DFT results

Compound & Space group & Theory & net magnetization [T] & P(E$_F$) [%] \\
\hline
orthorhombic Ba$_4$AgInO & No. 63 & r2SCAN & 0.010 & 27 \\